Computed values

An O atom (neighbours Zn at 1.91 Å (which has 4 O), In at 2.10 Å (5 O), In at 2.19 Å (6 O)) in amorphous InGaZnO4 of low density (4.75 g/cm³) (defect-free, quenched sample 6, 1 eV broadening, energy scale calibrated to ZnO's measured peak) was studied in r2SCAN with a full core hole (remark: not checked against measurements; a learned potential made the glass), where its O K-edge XANES peak height (absolute cross section, peak 1 of 2) equals 1.13 Mb and its σ_abs at O K-edge peak 2 of 2 equals 0.64 Mb.